Calculated properties

ωB97M-V//ωB97X-D3(BJ) gives an intermediate of the gas-phase reaction Hf(N(CH3)2)3Cp + HOSiH2OSiH2OH → Hf(OSiH2OSiH2OH)(N(CH3)2)3 + CpH (singlet, whose only reacting bonds are the old H-O and the new Hf-O and the new H-C, off the path; path: proton relay through the neighboring OH; second reactant: a molecular model of a pair of neighbouring silanols; surface modeled: silica) (remark: not checked against measurements) an enthalpy at 298 K relative to the separated reactants of -80.1 kJ/mol. r²SCAN+rVV10//rev-vdW-DF2 gives splitting of chemisorbed SiF2N(CH3)2 into adsorbed SiFN(CH3)2 and a fluorine adatom on Si-terminated NiSi2(111) (remark: the same calculation in rev-vdW-DF2 missed its lab check) an activation barrier from the adsorbed reactant of 0.74 eV. rev-vdW-DF2 gives the reaction CH3C* → CH3* + C* on Si-terminated HfSi(210) (axes b < c < a) a C-C distance in the transition state (breaking bond) of 2.44 Å, a magnitude of the transition state's imaginary frequency (rigid slab) of 258 cm-1, a net Bader charge on the adsorbate in the transition state of -1.96 e and a zero-point correction to the forward barrier of -0.09 eV. transition-state theory on optB88-vdW//r²SCAN+rVV10 gives the reaction [C5H7N2]* + Ru(tmm)(CO)3 → [C5H7N2]Ru(tmm)(CO)2* + CO (Ru(tmm)(CO)3 = tricarbonyl(trimethylenemethane)ruthenium) at a full inhibitor layer of 1,3-dimethylimidazol-2-ylidene (bound by IMe → C5H7N2* + ½ H2; 3.8 per nm²) on bare Ru(0001) (1.57 nm² cell, gas at 10 Pa) (remark: not checked against measurements; from a constrained structure, not a true saddle; with estimated vibrations) a log10 of the rate constant of the reaction from the adsorbed state in s⁻¹ (250 °C) of -29.9. HSE06 on r²SCAN geometries predicts that an H atom (of a hydroxyl; nearest O at 0.971 and 2.34 Å; its O has In at 2.14 Å (which has 6 O), In at 2.24 Å (6 O), In at 2.31 Å (5 O)) at interstitial H (charge -1; as a hydroxyl; nearest metals In at 2.4 Å, In at 2.7 Å, In at 2.7 Å, In at 2.8 Å and In at 3.0 Å) in amorphous In-Ga mixed oxide with a molar In-to-Ga ratio of 1:2 (remark: such values missed their lab check, which had only other elements; a learned potential made the glass; it may ionize in a larger cell; metals trap two of the electrons, and in HSE06 such forms are almost never as stable as charge +1; includes a lasting rearrangement of the glass) has a quadrupole coupling C_Q of ²H of 0.280 MHz and a field-gradient asymmetry η of 0.06. HSE06 gives Si on Mo's site in a stack of amorphous SiO2 between Mo(110) electrodes with 1.8 more O per nm² (in the electrode's outer plane at interface 1, at a site bonded to 6 Mo + 2 O, 8.9×10¹³ per cm²) (remark: one site in one model; includes another atom's leaving its site) a Bader charge of the Si atom of -0.47 e. r²SCAN+rVV10 gives the etch step (*O)SiF3 + HBr(g) → *OH + SiBrF3(g) (HBr breaking the last Si-O back bond; once the site has reacted with 1 HF) on α-quartz SiO2(0001) with 9.7 geminal silanols per nm² (1.44 nm² cell) a highest occupied level of the slab (after the step, with any gaseous product gone, relative to vacuum) of -8.12 eV, a lowest unoccupied level of the slab (after the step, with any gaseous product gone, relative to vacuum) of -1.88 eV and a change in the cell's outward dipole (after the step, with any gaseous product gone, from the surface before the step) of 0.05 e Å. r²SCAN-D4//ωB97X-D3(BJ) predicts that the gas-phase dissociative ionization e⁻ + PhCOOH → C7H5O2⁺ (SMILES [O]C(=O)c1ccccc1) (rearranged) + H + 2 e⁻ (parent molecule: benzoic acid) has a thermochemical threshold energy at 0 K of 11.95 eV. BEEF-vdW on rev-vdW-DF2 geometries gives an ordered monolayer of the carboxylic acid C3H6O2 (R-COOH → RCOO* + H*, R = ethyl, H* on a surface anion) on bare monoclinic HfO2(-111) (4.58 molecules per nm², 2 per cell) (remark: not checked against measurements) a reaction energy per molecule (from the uncoated surface and the gas, negative if favourable) of -1.73 eV. LDA gives polar orthorhombic (Pca21) Hf0.5Zr0.5O2 with Ga on 6.25% of the cation sites and Ta on 6.25% of the cation sites (fully relaxed, one Hf14Zr14Ga2Ta2O64 SQS, uniform switching through the tetragonal P4_2/nmc structure) (remark: the same calculation in r2SCAN+rVV10 missed its lab check; real films switch at far lower fields) an intrinsic coercive field from the path's steepest slope (forward) of 10.2 MV/cm and an intrinsic coercive field from the path's steepest slope (backward) of 10.9 MV/cm. r²SCAN gives the complex of a regular Si–Si bond and added S close to the Si(001)–SiO2 interface (structural model 2) (Si side of interface 1, d = 1.9 Å) (remark: one site in one model; one charge is only metastable; the passivant doesn't stay bonded at the defect; the defect moves or rebonds away from this site; the same calculation in HSE06 missed its lab check) a transition level above valence band of Si (+2/0) of -0.64 eV and a transition level above valence band of Si (+1/0) of -0.88 eV. harmonic transition-state theory on rev-vdW-DF2 predicts that CH3C* + O* → CH2C* + OH* on Rh(211) (remark: this method missed its lab check on barriers) has a log10 of the forward rate constant in s⁻¹ (200 °C, per site at unit coverages) of 5.1, a log10 of the forward rate constant in s⁻¹ (300 °C, per site at unit coverages) of 6.4, a log10 of the forward rate constant in s⁻¹ (400 °C, per site at unit coverages) of 7.3 and a log10 of the backward rate constant in s⁻¹ (300 °C, per site at unit coverages) of 4.8. transition-state theory on HSE06-D3(BJ)//r²SCAN+rVV10 gives the reaction Ge2H6(g) → GeH3* + GeH3* (dissociative adsorption) at the two atoms of one dimer (bare Si and bare Si) on Si(001) 2×1 surface, H-terminated away from the reaction site, with one As atom immediately beneath the site (surface cell area 2.36 nm²) (remark: r2SCAN+rVV10 missed its lab check on barriers) a log10 of the rate of crossing the barrier in s⁻¹ (from the gas at 1 Torr, per free site, 400 °C) of 0.3, a log10 of the rate of crossing the barrier in s⁻¹ (from the gas at 1 Torr, per free site, 600 °C) of 0.8, a log10 of the rate of crossing the barrier in s⁻¹ (from the gas at 1 Torr, per free site, 800 °C) of 1.1, a log10 of the rate of crossing the barrier in s⁻¹ (from the gas at 1 Torr, per free site, 1000 °C) of 1.4, a log10 of the rate constant of crossing the barrier in s⁻¹ (from the adsorbed state, 400 °C) of 6.7 and a log10 of the rate constant of crossing the barrier in s⁻¹ (from the adsorbed state, 600 °C) of 8.1. transition-state theory on ωB97M-V//PBE0-D3(BJ) predicts that the gas-phase reaction Rh(MeCp)(cod) + H2 → RhH(cod) + MeCpH (cod: 1,5-cyclooctadiene) (remark: not checked against measurements; the saddle lies below the separated products; oxidative addition wasn't searched) has a log10 of the rate per molecule in s⁻¹ under 100 Pa of the co-reactant (200 °C) of -14.0, a log10 of the rate per molecule in s⁻¹ under 100 Pa of the co-reactant (300 °C) of -10.9 and a log10 of the rate per molecule in s⁻¹ under 100 Pa of the co-reactant (400 °C) of -8.7. r²SCAN+rVV10 predicts that the reaction Br(g) → Br(surface) on initially bare Cu(110), after adsorbing 11.2 Br per nm² (0.72 nm² cell) (remark: this method missed its lab check; a rebuilt layer, which a real surface needn't reach) has a mean reaction energy (from zero up to this coverage) of -2.92 eV. r²SCAN-D4//ωB97X-D3(BJ) predicts that F atom loss from gaseous GeF(NH2)3 to form Ge(NH2)3 (remark: not checked against measurements) has a bond dissociation energy at 0 K of 5.46 eV. r²SCAN+rVV10 gives Ga/1H-MoSe2 free-standing monolayer with a four-Se vacancy cluster made of two adjacent empty columns (one Ga atom) (saddle-point geometry for through-sheet diffusion) a distance from the sheet's mid-plane of 0.00 Å, a Bader charge of Ga of 0.32 e, a Hirshfeld moment of Ga of 0.08 μB, a net spin moment of 1 μB, a shortest Ga-Mo distance of 2.38 Å and a deformation energy of the sheet of 0.52 eV. r²SCAN predicts that an O atom (bonded to 2 In and 1 Ga; 2.42 Å from the defect) at an O vacancy (charge +2; the missing O was bonded to 2 In and 2 Zn; nearest metals Zn at 1.9 Å, Zn at 2.3 Å, In at 2.3 Å, In at 3.0 Å and Zn at 3.3 Å) in amorphous InGaZnO4 of low density (4.75 g/cm³) (remark: not checked against measurements; a learned potential made the glass; the structure isn't a minimum in HSE06; includes a lasting rearrangement of the glass; without the cell's charged background, about 0.2 eV higher per unit of positive charge; with the core hole its sign may differ) has an initial-state O 1s binding-energy shift (relative to its element's mean in the defect-free film) of -0.23 eV and an initial-state O 1s binding-energy shift (relative to the same atom without the defect) of 0.25 eV. r²SCAN+rVV10 with its own Born charges and ε∞ predicts that LaAlO3 in its perovskite form (single-domain C2/m phase at 0 K, (111) thin film with -2% in-plane biaxial strain, axes apc ≤ bpc ≤ cpc, strain held fixed) (remark: not checked against measurements; its symmetry isn't settled) has a static permittivity along a of 22.7, a static permittivity along b of 22.7 and a static permittivity along c of 22.7. r²SCAN+rVV10//rev-vdW-DF2 gives the Si-terminated hexagonal MoSi2(10-11) surface with a layer of adsorbed Mo atoms (1.07 nm² surface supercell) (remark: not checked against measurements; the surface itself rearranges; at best metastable in rev-vdW-DF2; lies above a mixture of thinner and denser layers in rev-vdW-DF2; may be far too high, as forms that rebuild the surface were set aside) a mean formation energy per adsorbate (11.2 per nm², against Mo(s)) of 0.80 eV and a mean formation energy per adsorbate (13.1 per nm², against Mo(s)) of 0.76 eV. r²SCAN+rVV10 gives the band of the S-H stretch of SH bonded to Ge (one mode per cell) at the reacting site after the step H2S(g) → SH* + H* (at two bonded surface atoms (bare Ge and bare Ge)) on otherwise H-covered Ge(110) (1.4 nm² cell) (remark: the product may have lower forms) a harmonic wavenumber of 2651 cm-1, an anharmonic wavenumber (Morse estimate) of 2542 cm-1 and a harmonic wavenumber with D in place of H of 1904 cm-1. RPBE ΔSCF on r²SCAN+rVV10 geometries predicts that a Cl atom (bonded to Zr, and to Ru of the surface; one of 4 alike) of intact adsorbed ZrCl4 on bare RuAl(110) (coverage 1.00 per nm²) (remark: not checked against measurements) has a core-level Cl 2p3/2 binding-energy shift (relative to Cl bonded to Zr in gaseous ZrCl4, after adding the adsorbate-free surface's work function) of -2.76 eV. ωB97X-D3(BJ) gives gaseous SiH3(NHtBu) (name: (tert-butylamino)silane) a Hirshfeld charge on the Si atom of 0.33 e, a Hirshfeld charge on each lone H on the central Si of -0.08 e and a Hirshfeld charge on the tert-butylamido ligand of -0.06 e. r²SCAN+rVV10 gives monoclinic (P21/c) Hf0.5Zr0.5O2 with Gd on 12.5% of the cation sites, Ti on 6.25% of the cation sites and compensating vacancies on 3.12% of the O sites (stress-free, one quasi-random Hf13Zr13Gd4Ti2O62 cell) an effective coordination number of Gd of 6.4, a mean bond length of Gd of 2.285 Å, an effective coordination number of Hf of 6.5, a mean bond length of Hf of 2.120 Å, an effective coordination number of Zr of 6.6 and a mean bond length of Zr of 2.142 Å.